At the r²SCAN level, PaOsSi3 [I4mm] shows a density of 9.83 g/cm³, an energy above competing phases of 27 meV/atom, a cohesive energy of 6.23 eV/atom and a states at Fermi level of 0.51 per eV per atom.

At the r2SCAN+rVV10 level, half-Heusler LaPtBi shows a density of 10.96 g/cm³, an energy above competing phases of -56 meV/atom, a cohesive energy of 5.45 eV/atom and a states at Fermi level of 0.00 per eV per atom.

At the vdW-DF3-opt2 level, α-ZrNI [Pmmn] shows a density of 5.34 g/cm³ and an energy above competing phases of -116 meV/atom. Experiment gives it a density of 5.31 g/cm³ (FeOCl type, X-ray density, X-ray powder diffraction).

At the r2SCAN+rVV10 level, α-SnS shows a density of 5.10 g/cm³, an energy above competing phases of -87 meV/atom and a cohesive energy of 3.79 eV/atom. In experiments on it, the density is 5.22 g/cm³ (orthorhombic, 298 K) and the cohesive energy is 682 kJ/mol (heats of formation).

According to r²SCAN, TbBi2O4Cl [P4/mmm] has a density of 8.34 g/cm³ and an energy above competing phases of -80 meV/atom.

According to r2SCAN+D4, BiZnO2Cl [P4mm] has a density of 6.42 g/cm³ and an energy above competing phases of 40 meV/atom.

At the r²SCAN level, KCuZnS2 [I-4m2] shows a density of 3.86 g/cm³, an energy above competing phases of 21 meV/atom and a cohesive energy of 3.33 eV/atom. In experiments on KCuZnS2 (tetragonal, I4/mmm), the density is 3.78 g/cm³ (calculated from X-ray cell).

At the r²SCAN level, TiRhAs [Pnma] shows a density of 8.36 g/cm³, an energy above competing phases of 53 meV/atom, a cohesive energy of 5.29 eV/atom and a states at Fermi level of 0.14 per eV per atom.

At the r²SCAN level, BaIr4Al4 [P4/nmm] shows a density of 10.68 g/cm³, a cohesive energy of 5.89 eV/atom and a states at Fermi level of 0.22 per eV per atom.

According to r²SCAN, Na3NO4 [R3c] has a density of 2.74 g/cm³ and a cohesive energy of 3.54 eV/atom.

At the r2SCAN+rVV10 level, ZrSn3S6 [Pm] shows a density of 4.21 g/cm³ and a cohesive energy of 4.33 eV/atom.

According to r²SCAN, Sr2SiS4 [P2_1/m] has a density of 3.19 g/cm³ and a cohesive energy of 4.69 eV/atom. Experimentally, it has a density of 3.18 g/cm³ (monoclinic, direct density measurement).

At the r2SCAN+rVV10 level, ScPd2Hg [Fm-3m] shows a density of 11.13 g/cm³, a cohesive energy of 4.16 eV/atom and a states at Fermi level of 0.571 per eV per atom.

At the r²SCAN level, MnFeP2 [Pmn2_1] shows a density of 5.91 g/cm³, an energy above competing phases of 42 meV/atom, a cohesive energy of 4.13 eV/atom and a states at Fermi level of 0.42 per eV per atom.

According to r²SCAN, Mn3Fe6Ga3Ge2 [P-6m2] has a density of 7.29 g/cm³, an energy above competing phases of 123 meV/atom, a cohesive energy of 3.89 eV/atom and a states at Fermi level of 0.42 per eV per atom.

According to GGA-PBEsol, NdAsO4 [I4_1/amd] has a density of 5.52 g/cm³.

According to r²SCAN, PbHfO3 [I4/m] has a density of 8.46 g/cm³, an energy above competing phases of 89 meV/atom and a cohesive energy of 6.23 eV/atom.

At the r²SCAN level, half-Heusler TiRuSb [F-43m] shows a density of 7.82 g/cm³, an energy above competing phases of 92 meV/atom, a cohesive energy of 5.04 eV/atom and a states at Fermi level of 0.99 per eV per atom.

At the r²SCAN level, SmPdAg2 [P4/mmm] shows a density of 9.75 g/cm³, an energy above competing phases of 166 meV/atom and a states at Fermi level of 0.46 per eV per atom.

At the r²SCAN level, PdGa5 [I4/mcm] shows a density of 7.36 g/cm³, an energy above competing phases of 12 meV/atom, a cohesive energy of 3.27 eV/atom and a states at Fermi level of 0.20 per eV per atom.

According to r²SCAN, SrGaSnH [P3m1] has a density of 5.20 g/cm³, an energy above competing phases of -9 meV/atom and a cohesive energy of 3.11 eV/atom.

At the GGA-PBE level, Nb3S4 [P6_3/m] shows a density of 4.95 g/cm³, an energy above competing phases of -68 meV/atom, a cohesive energy of 5.90 eV/atom and a states at Fermi level of 0.54 per eV per atom.

According to r²SCAN, NaLaS2 [I4_1/amd] has a density of 3.67 g/cm³, an energy above competing phases of -59 meV/atom and a cohesive energy of 4.86 eV/atom.

According to GGA-PBE, TiNiPt2 [I4/mmm] has a density of 14.43 g/cm³, an energy above competing phases of -29 meV/atom, a cohesive energy of 6.04 eV/atom and a states at Fermi level of 0.60 per eV per atom.

According to r2SCAN+rVV10, GdFeBr [P-3m1] has a density of 6.75 g/cm³, an energy above competing phases of 49 meV/atom, a cohesive energy of 4.50 eV/atom and a states at Fermi level of 0.23 per eV per atom.

At the r²SCAN level, BaCeN2 [R-3m] shows a density of 6.77 g/cm³, an energy above competing phases of 36 meV/atom and a cohesive energy of 5.14 eV/atom.

According to r²SCAN, SiP2O7 [P63/m] has a density of 2.89 g/cm³, an energy above competing phases of 6 meV/atom and a cohesive energy of 5.63 eV/atom. In the lab, SiP2O7 (AIII, monoclinic, P21/c) shows a density of 3.046 g/cm³ (single crystal, X-ray density, X-ray diffraction).

At the r2SCAN+rVV10 level, LiAuF6 [R-3] shows a density of 5.69 g/cm³, an energy above competing phases of -128 meV/atom and a cohesive energy of 3.01 eV/atom.

At the GGA-PBEsol level, SmThNF4 [R-3m] shows a density of 8.30 g/cm³.

According to r²SCAN, SrB4O7 [Pmn2_1] has a density of 4.01 g/cm³, an energy above competing phases of -24 meV/atom and a cohesive energy of 6.69 eV/atom. Experiment gives it a density of 4 g/cm³.

At the r2SCAN+rVV10 level, BaPdAu [P63/mmc] shows a density of 9.17 g/cm³, an energy above competing phases of 69 meV/atom, a cohesive energy of 4.14 eV/atom and a states at Fermi level of 0.34 per eV per atom.

According to r2SCAN+rVV10, LiBi3O6 [R3] has a density of 8.75 g/cm³ and a cohesive energy of 3.97 eV/atom.